First-principles data

DFT (r2SCAN) predicts that Ba2Ir2Al7Cd (space group P2/m) has a formation enthalpy of -0.50 eV atom⁻¹. r²SCAN+rVV10 predicts that Ti3AlTe6 (space group R-3, No. 148) (remark: doubtful: it includes the strain energy of another functional's geometry) has a formation enthalpy of -0.70 eV atom⁻¹. DFT (r2SCAN) gives Li2Al2SeS3 (space group P1) (P1 order with 58% unlike pairs) a formation enthalpy of -1.36 eV atom⁻¹. hybrid DFT (HSE06) predicts that ZrNi2Sb2 (space group I4/mmm, No. 139) (remark: doubtful: it includes the strain energy of another functional's geometry) has a formation enthalpy of -0.33 eV atom⁻¹.